| crystal | symmetry | system | theory | remark | result |
|---|---|---|---|---|---|
| ordered In0.75Al0.25As | P-43m | substitutional strontium impurity at the aluminum site (Sr_Al), an ordered alloy, in the growth that favours it most, with chemical potentials relative to the elements of -2.61 eV for Sr and -1.1 eV for Al | r2SCAN+rVV10 with HSE06 band edges | not converged with the cell's size; not checked against measurements | charge-state -1 formation energy (E_F at the VB maximum) 2.68 eV; formation energy for E_F in the middle of the band gap 2.17 eV |
| bromellite (BeO) | - | substitutional gadolinium impurity at the beryllium site (Gd_Be), in the growth that favours it most, with chemical potentials relative to the elements of -0.68 eV for Gd and -0.16 eV for Be | r2SCAN with HSE06 band edges | an unsure finite-size correction; the guest's 4f shell is frozen; not checked against measurements | charge-state -3 formation energy (E_F at the VB maximum) 33.95 eV; charge-state -4 formation energy (E_F at the VB maximum) 44.15 eV; charge-state -5 formation energy (E_F at the VB maximum) 53.65 eV |
| tetragonal perovskite BaTiO3 | - | substitutional palladium impurity at the barium site (Pd_Ba), in the growth that favours it most, with chemical potentials relative to the elements of -0.08 eV for Pd and -5.78 eV for Ba | r2SCAN with HSE06 band edges | the perfect host is probably unstable at 0 K; not checked against measurements | charge-state +2 formation energy (E_F at the VB maximum) -0.35 eV; charge-state +1 formation energy (E_F at the VB maximum) 0.49 eV; charge-state 0 formation energy (E_F at the VB maximum) 1.60 eV; charge-state -1 formation energy (E_F at the VB maximum) 4.29 eV; charge-state -2 formation energy (E_F at the VB maximum) 7.12 eV; formation energy for E_F in the middle of the band gap 1.60 eV |
| zinc-blende GaP | F-43m | Ba on Ga's site, with the pure elements as reservoirs | HSE | not converged with the cell's size; not checked against measurements | charge-state +1 formation energy (E_F at the VB maximum) 2.07 eV |
| cubic Sc2O3 | Ia-3 | vanadium (V, which isn't a vacancy) on Sc's site, on the 24d site with 6 O neighbours at a mean 2.12 Å, in the growth that favours it most, with chemical potentials relative to the elements of -0.57 eV for V and -3.55 eV for Sc | r2SCAN with HSE06 band edges | not checked against measurements | charge-state +2 formation energy (E_F at the VB maximum) -4.67 eV; charge-state +1 formation energy (E_F at the VB maximum) -2.56 eV; charge-state 0 formation energy (E_F at the VB maximum) 0.26 eV; charge-state -1 formation energy (E_F at the VB maximum) 4.68 eV; formation energy for E_F in the middle of the band gap 0.26 eV |
| B-Nb2O5 | C2/c | interstitial W, in the growth that favours it most, with chemical potentials relative to the elements of -0.05 eV for W | r2SCAN with HSE06 band edges | a lower state may be missing; an unsure finite-size correction; the guest may have taken a host atom's site; not checked against measurements | charge-state +6 formation energy (E_F at the VB maximum) -17.42 eV; formation energy for E_F in the middle of the band gap -5.24 eV |
| ordered In0.25Al0.75As | P-43m | substitutional gallium impurity at the aluminum site (Ga_Al), an ordered alloy, in the growth that favours it most, with chemical potentials relative to the elements of -0.13 eV for Ga and -0.47 eV for Al | r2SCAN with HSE06 band edges | not checked against measurements | charge-state 0 formation energy (E_F at the VB maximum) 0.04 eV; formation energy for E_F in the middle of the band gap 0.04 eV |
| Si2CN4 | Aea2 | substitutional bismuth impurity at the carbon site (Bi_C), with chemical potentials relative to the elements of 0 eV for Bi and 0 eV for C | r2SCAN with HSE06 band edges | the host itself is unstable; the chemical potentials are unsure; not converged with the cell's size; an unsure finite-size correction; not checked against measurements | charge-state -3 formation energy (E_F at the VB maximum) 16.49 eV |
| cubic CdTe | - | substitutional gadolinium impurity at the cadmium site (Gd_Cd), in the growth that favours it most, with chemical potentials relative to the elements of -2.64 eV for Gd and 0 eV for Cd | r2SCAN+rVV10 with HSE06 band edges | the guest's 4f shell is frozen; not checked against measurements | charge-state +1 formation energy (E_F at the VB maximum) 0.02 eV; formation energy for E_F in the middle of the band gap 0.81 eV |
| Dy2O3 | Ia-3 | Pt on Dy's site, on the 24d site with 6 O neighbours at a mean 2.28 Å, in the growth that favours it most, with chemical potentials relative to the elements of 0 eV for Pt and -7.46 eV for Dy | r2SCAN with HSE06 band edges | the guest's 4f shell is frozen; not checked against measurements | charge-state -3 formation energy (E_F at the VB maximum) 12.56 eV; formation energy for E_F in the middle of the band gap 2.27 eV |
| ordered PbZr0.5Ti0.5O3 | No. 160 | Er incorporated on the Pb sublattice, on the 3a site with 9 O neighbours at a mean 2.77 Å, in the growth that favours it most, with chemical potentials relative to the elements of -6 eV for Er and 0 eV for Pb | r2SCAN with HSE06 band edges | the guest's 4f shell is frozen; not checked against measurements | charge-state +1 formation energy (E_F at the VB maximum) -1.25 eV; formation energy for E_F in the middle of the band gap 0.69 eV |
| zinc-blende ZnS | - | chlorine interstitial defect (Cl_i), in the growth that favours it most, with chemical potentials relative to the elements of -1.2 eV for Cl | r2SCAN with HSE06 band edges | a lower state may be missing; not checked against measurements | charge-state +1 formation energy (E_F at the VB maximum) 2.09 eV; charge-state 0 formation energy (E_F at the VB maximum) 3.99 eV; charge-state -1 formation energy (E_F at the VB maximum) 5.68 eV; formation energy for E_F in the middle of the band gap 3.77 eV |
| ordered Ga0.875Al0.125As | F-43m | sodium interstitial defect (Na_i), an ordered alloy, in the growth that favours it most, with chemical potentials relative to the elements of -0.63 eV for Na | r2SCAN with HSE06 band edges | a lower state may be missing; not checked against measurements | charge-state +1 formation energy (E_F at the VB maximum) 0.49 eV; formation energy for E_F in the middle of the band gap 1.23 eV |
| ordered AlSb0.75As0.25 | P-43m | substitutional cobalt impurity at the aluminum site (Co_Al), an ordered alloy, in the growth that favours it most, with chemical potentials relative to the elements of -0.6 eV for Co and -0.47 eV for Al | r2SCAN+rVV10 with HSE06 band edges | not checked against measurements | charge-state +1 formation energy (E_F at the VB maximum) 2.35 eV; charge-state -1 formation energy (E_F at the VB maximum) 2.62 eV; charge-state -2 formation energy (E_F at the VB maximum) 4.20 eV; formation energy for E_F in the middle of the band gap 1.91 eV |
| alpha-GeSe | Pnma | substitutional scandium impurity at the germanium site (Sc_Ge), in the growth that favours it most, with chemical potentials relative to the elements of -4.28 eV for Sc and 0 eV for Ge | r2SCAN+rVV10 with HSE06 band edges | not checked against measurements | charge-state +1 formation energy (E_F at the VB maximum) 0.86 eV; charge-state 0 formation energy (E_F at the VB maximum) 2.20 eV; charge-state -1 formation energy (E_F at the VB maximum) 3.31 eV; formation energy for E_F in the middle of the band gap 1.54 eV |
| stibnite Sb2S3 | - | nitrogen interstitial defect (N_i), in the growth that favours it most, with chemical potentials relative to the elements of -1.03 eV for N | r2SCAN+rVV10 with HSE06 band edges | a lower state may be missing; not checked against measurements | charge-state -2 formation energy (E_F at the VB maximum) 5.81 eV; charge-state -3 formation energy (E_F at the VB maximum) 6.35 eV; formation energy for E_F in the middle of the band gap 2.81 eV |